| crystal | system | functional | remark | E_form from 0.5 perovskite-type SrTiO3 and 0.5 perovskite-type CaHfO3 [meV per formula unit] |
|---|---|---|---|---|
| SrTiO3-based perovskite alloy with 4 Ca on the Sr sublattice and 4 Hf on the Ti sublattice per 8 formula units | single quasirandom atomic arrangement, relaxed to σij = 0 | DFT-PBEsol | not checked against measurements; the perovskite cell's tilts and polarity may come from its cation order | 135.1 |